Relaxed structures from a DFT study of the reaction Ru(tmm)(CO)3* + O* → Ru(tmm)(CO)2* + CO2* on Ru(10-15) precovered with 8.9 O per nm²

They can include metastable forms and reference structures, such as a clean host or a free molecule. Learned potentials proposed many of the starting structures, and made any amorphous part.

A slab (O15Ru100), relaxed in rev-vdW-DF2 with the first 50 atoms held:
115
Lattice="14.2115 0 0 -6.4626 11.9131 0 0 0 25" pbc="T T F"
Ru 7.378 0.919 6
Ru 6.086 3.301 6
Ru 4.793 5.684 6
Ru 3.501 8.067 6
Ru 2.208 10.449 6
Ru 0.273 0.148 6.134
Ru -1.02 2.53 6.134
Ru -2.312 4.913 6.134
Ru -3.605 7.296 6.134
Ru -4.897 9.678 6.134
Ru 4.793 1.058 6.803
Ru 3.501 3.441 6.803
Ru 2.208 5.824 6.803
Ru 0.916 8.206 6.803
Ru -0.377 10.589 6.803
Ru 11.899 0.287 6.937
Ru 10.607 2.67 6.937
Ru 9.314 5.053 6.937
Ru 8.022 7.435 6.937
Ru 6.729 9.818 6.937
Ru 2.208 1.198 7.607
Ru 0.916 3.581 7.607
Ru -0.377 5.963 7.607
Ru -1.669 8.346 7.607
Ru -2.962 10.729 7.607
Ru 9.314 0.427 7.741
Ru 8.022 2.81 7.741
Ru 6.729 5.192 7.741
Ru 5.437 7.575 7.741
Ru 4.144 9.957 7.741
Ru -0.377 1.338 8.411
Ru -1.669 3.72 8.411
Ru -2.962 6.103 8.411
Ru -4.254 8.485 8.411
Ru -5.547 10.868 8.411
Ru 6.729 0.567 8.544
Ru 5.437 2.949 8.544
Ru 4.144 5.332 8.544
Ru 2.852 7.714 8.544
Ru 1.559 10.097 8.544
Ru 11.25 1.477 9.214
Ru 9.957 3.86 9.214
Ru 8.665 6.242 9.214
Ru 7.372 8.625 9.214
Ru 6.08 11.008 9.214
Ru 4.144 0.706 9.348
Ru 2.852 3.089 9.348
Ru 1.559 5.471 9.348
Ru 0.267 7.854 9.348
Ru -1.026 10.237 9.348
Ru 8.678 1.63 10.029
Ru 7.365 4.018 9.994
Ru 6.095 6.384 9.992
Ru 4.822 8.767 10.006
Ru 3.503 11.153 10.005
Ru 1.572 0.836 10.144
Ru 0.253 3.217 10.106
Ru -1.04 5.617 10.132
Ru -2.32 7.964 10.118
Ru -3.631 10.395 10.119
Ru 6.066 1.755 10.802
Ru 4.774 4.125 10.826
Ru 3.472 6.507 10.824
Ru 2.173 8.895 10.821
Ru 0.883 11.281 10.843
Ru 13.158 0.982 10.904
Ru 11.875 3.349 10.922
Ru 10.607 5.758 10.912
Ru 9.333 8.152 10.944
Ru 7.977 10.503 10.897
Ru 3.453 1.858 11.648
Ru 0.937 6.68 11.647
Ru -1.649 11.463 11.643
Ru 10.567 1.11 11.73
Ru 9.352 3.503 11.73
Ru 2.222 4.274 11.653
Ru -0.332 9.072 11.67
Ru 5.404 10.644 11.728
Ru 8.055 5.93 11.794
Ru 6.733 8.321 11.76
Ru 0.829 1.952 12.366
Ru -0.46 4.354 12.426
Ru 4.125 8.489 12.442
Ru -2.968 9.17 12.365
Ru 8.127 1.213 12.528
Ru -1.742 6.783 12.545
Ru 2.861 10.81 12.465
Ru -4.433 11.557 12.465
Ru 6.771 3.654 12.557
Ru 5.351 6.006 12.56
Ru 12.489 2.159 13.077
Ru 11.28 4.511 13.142
Ru 7.291 11.72 13.113
O 8.445 4.535 13.203
O 6.953 6.947 13.193
Ru 9.964 7.087 13.224
Ru 8.735 9.264 13.24
O -2.724 10.933 13.245
O 1.198 3.633 13.303
O -0.017 6.083 13.307
O -1.327 8.568 13.335
Ru 5.494 1.531 13.394
Ru 4.229 3.851 13.384
Ru 3.021 6.231 13.355
Ru 1.74 8.63 13.382
Ru 0.396 10.993 13.399
O 3.587 1.99 13.684
O 7.272 2.264 13.946
O -2.721 6.106 14.222
O -5.443 11.107 14.201
O 4.617 5.422 14.416
O 5.859 0.123 14.628
O 2.463 7.417 14.7
O 9.242 8.117 14.668
O 1.078 9.823 14.727
